[SevenNet-l3i5 (machine-learned potential)] Sc6As5Se (C2/m, monoclinic), neutral scandium self-interstitial, 36-atom cell, from the pure elements: formation energy = 2.68 eV
[r²SCAN+rVV10] (100)-oriented Hf2TaSi2 surface (P4/mbm, tetragonal), 16.9 Å film: E_vac − EF = 4.06 eV
[LDA] (101)-oriented LaNi4Si2 surface (I4/mcm, tetragonal), 5.1 Å film (remark: doubtful: it includes the strain energy of another functional's geometry): surface energy γ = 1.83 J/m²
[HSE06] GdNiO3 (Pnma): maximum local spin moment = 6.934 μB